First-principles data

Formula  Case  Method  Remark  Ionisation energy (mean of both faces) [eV]  Electron affinity (mean of both faces) [eV]  Theoretical band gap (counting any surface states) [eV]
vacuum-separated ZrO2 (001) slab containing 6 cation layers and constructed from the monoclinic structure (space group P21/c)  in-plane lattice: relaxed, reference area: as cut, surfaces: bare  r2SCAN+rVV10  not checked against measurements; the film left that phase as it relaxed, and what it became depends on the search; the k-mesh can miss a band edge  8.26  3.65  4.61